DFT results

[SevenNet-0 (machine-learned potential)] TiNiGe half-Heusler: modulus of rigidity (Hill average) = 33.37 GPa, Hill Young's modulus EH = 92.88 GPa, elastic tensor component C11 = 188.8 GPa, elastic tensor component C12 = 120.0 GPa, elastic tensor component C44 = 32.70 GPa, ν (Hill average) = 0.392
[PET-OMAD-S (machine-learned potential)] Al4 As6 Ga1 In1 (space group Cm, #8): modulus of rigidity (Hill average) = 33.63 GPa, Hill Young's modulus EH = 85.75 GPa, maximum phonon frequency at Γ (simulation cell) = 361.2 cm⁻¹, ν (Hill average) = 0.275, Vickers hardness (empirical model) = 5.078 GPa, polycrystalline longitudinal sound velocity = 5.001 km s⁻¹